Computed values

Formula & System & Functional & Remark & Result \\
\hline
adsorbed AlH$_3$F on the Al-terminated ZrAl$_3$(110) slab in the D0₂₃ structure & - & rev-vdW-DF2 & this method missed its lab check & formation energy w.r.t. Al(s) + HF(g) + H$_2$(g) -2.49 eV \\
SiBrCH3 adsorbed on Mo(110) & - & RPBE//rev-vdW-DF2 & the same calculation in rev-vdW-DF2 missed its lab check; some starts fell apart, so it may be short-lived & formation energy relative to CH$_4$(g), SiH$_4$(g), HBr(g) and H$_2$(g) -1.01 eV \\
O vacancy near the amorphous HfO$_2$/amorphous Al$_2$O$_3$ interface & with the Fermi level at the a-HfO$_2$ VBM and O$_2$ molecules as reference state, 0.1 Å into a-Al$_2$O$_3$ from interface 1, bonds to 1 aluminum and 2 hafnium & DFT-HSE06 & one site in one model; not checked against measurements & formation energy (q = 0) 6.68 eV; formation energy (q = -1) 11.57 eV; formation energy (q = -2) 17.10 eV \\
Hf(HF)NF adsorbed on Hf/N-terminated HfN(100) & - & r2SCAN+rVV10//rev-vdW-DF2 & the same calculation in rev-vdW-DF2 missed its lab check; some starts fell apart, so it may be short-lived & formation energy referenced to solid Hf and gas-phase HF, NH$_3$ and H$_2$ -3.63 eV \\
adsorbed CN on Al/Ru-terminated RuAl(110) & - & RPBE//rev-vdW-DF2 & the same calculation in rev-vdW-DF2 missed its lab check & formation energy referenced to gas-phase CH$_4$, NH$_3$ and H$_2$ 2.37 eV \\
Ni(CH2CHCH2)Cp adsorbed on Ni-terminated δ-Ni2Si(100) (axes b < a < c) precovered with 2.9 N(CH3)2 per nm² & slab area 1.05 × 10⁻¹⁴ cm² per cell & rev-vdW-DF2 & this method missed its lab check on clean surfaces & formation energy referenced to the Ni(allyl)Cp molecule in the gas phase -1.33 eV \\
O at an interstitial site in a-Ga$_2$O$_3$ & at a site where it rests at charge 0 as a peroxide ion, with O bonded to Ga at 1.93 Å, Ga at 1.95 Å, and O bonded to Ga at 1.93 Å, Fermi level at the conduction band minimum, against ½O2 & HISS & a learned potential made the glass; not checked against measurements, and a related check on crystals missed; a single hole may be bound too weakly; one site in one model; includes a lasting rearrangement of the glass & defect formation energy, q = -1 -0.71 eV \\
an As vacancy near the interface of Al2O3 on As-terminated GaAs(001) & 0.7 Å into the GaAs from interface 1, the upper As-terminated (001) face of GaAs against Al2O3, at a site bonded to 2 Al + 2 Ga, Fermi level at the VBM of GaAs, against grey As & HISS & one site in one model; the carrier is trapped on other atoms nearby; not checked against measurements & formation energy (q = -2) 5.56 eV \\
a W vacancy near the interface of amorphous HfO2 on monolayer WS2 & 3.1 Å into the monolayer WS2 from interface 2, at a site bonded to 6 S, Fermi level at the VBM of monolayer WS2, against bcc W & HISS & one site in one model; a hybrid's energy for a metal is a doubtful reference; not checked against measurements & formation energy (q = 0) 7.76 eV \\
SiH$_3$SiH$_2$ on Si-terminated tetragonal WSi$_2$(112) with 12.9 preadsorbed O atoms per nm² & slab area 1.24 × 10⁻¹⁴ cm² per cell & rev-vdW-DF2 & this method missed its lab check on clean surfaces; the surface itself rearranges; may include a further rebuilding of the surface & formation energy relative to SiH$_4$(g) and H$_2$(g) -0.27 eV; change in adsorption energy relative to the clean surface (positive = weaker binding) 0.69 eV \\
IrO(acac) adsorbed on Ir(100) & acac: acetylacetonate & RPBE//rev-vdW-DF2 & the same calculation in rev-vdW-DF2 missed its lab check & formation energy referenced to solid Ir and gas-phase CH$_4$, H$_2$O and H$_2$ 7.71 eV \\
CHOH adsorbed on Ru(10-15) precovered with 8.9 CO per nm² & 1.35 nm² cell & r2SCAN+rVV10//rev-vdW-DF2 & the same calculation in rev-vdW-DF2 missed its lab check on clean surfaces; the search may have missed a lower arrangement of the layer & formation energy referenced to gas-phase CH$_4$, H$_2$O and H$_2$ 1.26 eV; change in adsorption energy relative to the clean surface (positive = weaker binding) 0.35 eV \\
interstitial H near the interface of amorphous La2O3 on amorphous SiO2 & 4.0 Å into the amorphous La2O3 from interface 1, bonded to 1 La + 1 O at charge +1, bonded to 3 La at charge -1, Fermi level at the VBM of amorphous La2O3, against H2 molecules & DFT-r2SCAN & one site in one model; not checked against measurements & formation energy (q = +1) -2.60 eV \\
interstitial Cl in amorphous In-Ga oxide (In:Ga = 1:2) & at a site where it rests at charge -1 as a chloride ion, with Cl bonded to In at 2.50 Å, In at 2.77 Å, Fermi level at the conduction band minimum, against ½Cl2 & DD-PBE0 & a learned potential made the glass; not checked against measurements; one site in one model; includes a lasting rearrangement of the glass & defect formation energy, q = -1 -0.92 eV \\
O_i near the a-HfO$_2$/a-InGa$_3$Zn$_2$O$_8$ interface & 0.2 Å into the amorphous InGa3Zn2O8 from interface 1, bonded to 1 Hf + 1 O + 1 Zn at charge 0, bonded to 1 Hf + 1 In + 1 Zn at charge -2, Fermi level at the VBM of amorphous InGa3Zn2O8, against O2 molecules & HISS & one site in one model; not checked against measurements & formation energy (q = -1) 3.52 eV \\
CCHCHCCCHCHC adsorbed on Pt(111) & - & optB88-vdW//rev-vdW-DF2 & the same calculation in rev-vdW-DF2 missed its lab check & formation energy relative to CH$_4$(g) and H$_2$(g) 8.96 eV \\
NiCl adsorbed on (111)-oriented, Ni/Si-terminated NiSi after prior adsorption of 5.2 CH$_3$ per nm² & slab area 1.16 × 10⁻¹⁴ cm² per cell & optB88-vdW//rev-vdW-DF2 & the same calculation in rev-vdW-DF2 missed its lab check on clean surfaces & formation energy w.r.t. Ni(s) + HCl(g) + H$_2$(g) -1.17 eV; change in adsorption energy relative to the clean surface (positive = weaker binding) 0.73 eV \\
O vacancy near the interface of SiO$_2$ on Si$_{0.75}$Ge$_{0.25}$(001) strained to Si & within amorphous SiO$_2$ at 0.4 Å from interface 1, bonded neighbors of site: 2 Si, E$_F$ − E$_V$(Si$_{0.75}$Ge$_{0.25}$) = 0, vs. molecular O$_2$ & HISS & one site in one model; not checked against measurements & formation energy (q = +2) 7.78 eV; formation energy (q = +1) 7.85 eV; formation energy (q = 0) 5.25 eV \\
SiH$_2$Cl adsorbed on an IrSi(011) slab (axes b < a < c), Si-terminated and precovered with 19.1 Ir per nm² & slab area 1.57 × 10⁻¹⁴ cm² per cell & RPBE//rev-vdW-DF2 & the same calculation in rev-vdW-DF2 missed its lab check on clean surfaces; an adsorbed state may be short-lived & formation energy referenced to gas-phase SiH$_4$, HCl and H$_2$ -1.75 eV; change in adsorption energy relative to the clean surface (positive = weaker binding) -0.10 eV \\
CH$_3$CH(CH$_2$)CH$_3$ on the (001) face of Al/Cu-terminated η2-CuAl in the b < c < a setting & - & RPBE//rev-vdW-DF2 & the same calculation in rev-vdW-DF2 missed its lab check & formation energy relative to CH$_4$(g) and H$_2$(g) 2.86 eV \\
C replacing Si near the SiO$_2$/4H-SiC interfaces on both polar faces (model 3) & 5.1 Å into the amorphous SiO2 from interface 1, the Si face, (0001), of 4H-SiC against SiO2, at a site bonded to 4 O, Fermi level at the VBM of 4H-SiC, against graphite and Si & HISS & one site in one model; not checked against measurements & formation energy (q = 0) 7.87 eV; formation energy (q = -1) 11.49 eV \\
adsorbed SiHF$_2$ on Si-terminated Mo$_5$Si$_3$(110) & - & rev-vdW-DF2 & this method missed its lab check & formation energy referenced to gas-phase HF, SiH$_4$ and H$_2$ -3.81 eV \\
amorphous indium yttrium oxide (In:Y = 5:1 in atomic ratio) with interstitial hydrogen & site-averaged, E$_F$ at the CBM, relative to ½H$_2$ & DD-PBE0 & a learned potential made the glass; not checked against measurements; some of its traps are shallow in r2SCAN, and may ionise in a larger cell & defect formation energy, q = -1 0.35 eV \\
amorphous gallium zinc oxide (Ga:Zn = 1:5 in atomic ratio) with interstitial oxygen & site where the defect resides as a peroxide in charge state 0, first O coordinated by Zn (2.02, 2.03, 2.10 Å), second O by Zn (1.96, 2.16 Å), Fermi level at the conduction band minimum, relative to ½O$_2$ & HISS & a learned potential made the glass; not checked against measurements, and a related check on crystals missed; one site in one model & defect formation energy, q = 0 0.65 eV \\